{"formula": "Al2 As2 In1 P1", "sg": "Imm2", "case": "+2.4% biaxial strain parallel to (010)", "xc": "PET-MAD-S 1.6 (machine-learned potential)", "volume [Å³/atom]": 24.6}
{"formula": "Nb1 O6 Pb2 Sn1", "sg": "P4/mmm", "xc": "DFT (LDA)", "density of states within about 0.2 eV of the Fermi level [states/eV per atom]": 0.336}